Computed values

With GGA-PBE, we obtain for SiCO4 in C2 a ΔHf of -1.90 eV/atom. With r2SCAN meta-GGA, we obtain for BiPO4 in Cmcm a ΔHf of -2.09 eV/atom. Measurements on BiPO4 (monoclinic, P21/c) find a formation enthalpy of -1173 kJ/mol. With PBE+D3(BJ), we obtain for Sn9Si in R3m (remark: doubtful: it includes the strain energy of another functional's geometry) a ΔHf of 0.06 eV/atom. Calculations on TaPtTe4 in P2/m with PET-MAD-S 1.6 (machine-learned potential) (remark: doubtful: it includes the strain energy of another functional's geometry) yield a ΔHf of -0.32 eV/atom. Calculations on HfCo4Al8 in I4/mmm with DFT-LDA (remark: doubtful: it includes the strain energy of another functional's geometry) yield a ΔHf of -0.54 eV/atom. Calculations on SnAs2Se4 in I-4m2 with TPSS (remark: doubtful: it includes the strain energy of another functional's geometry) yield a ΔHf of -0.09 eV/atom. With r2SCAN meta-GGA, we obtain for Ge8S2Se5Te in Pm (remark: doubtful: it includes the strain energy of another functional's geometry) a ΔHf of -0.17 eV/atom. Calculations on AuAlZr2O6 in Pmm2 with GGA-PBEsol yield a ΔHf of -2.47 eV/atom.